When the nearest metal to an H on metal at interstitial H (charge -1) in amorphous InGaZnO4 is calculated with HSE06 ΔSCF on r2SCAN geometries (remark: not checked against measurements; a learned potential made the glass; without the cell's charged background, about 0.2 eV higher per unit of positive charge; some sites include a lasting rearrangement of the glass; most sites probably have a lower form), the average In 3d chemical shift at 16 indium sites from the mean indium binding energy in the defect-free film is -0.07 eV, the minimum In 3d core-level shift (CLS) across 16 In sites, referenced to the mean In binding energy in the defect-free film is -0.53 eV, the shift in In 3d core-electron binding energy (ΔCEBE) from the In average of the film without defects, maximum of 16 indium sites is 0.24 eV, the site-averaged indium 3d core-electron binding energy shift (ΔCEBE) for the 8 sites bonded to 4 oxygen and 1 hydrogen atoms, relative to the indium mean in the defect-free film is 0.02 eV, the site-averaged indium 3d core-electron binding energy shift (ΔCEBE) for the 8 sites bonded to 5 oxygen and 1 hydrogen atoms, relative to the indium mean in the defect-free film is -0.16 eV and the average Zn 2p chemical shift at 30 zinc sites from the mean zinc binding energy in the defect-free film is -0.06 eV.